PBE predicts that cadmium-site silver (AgCd) in CdZnSSe (space group Pmm2) (1 in 8) has an energy of substitution of 1.7 eV.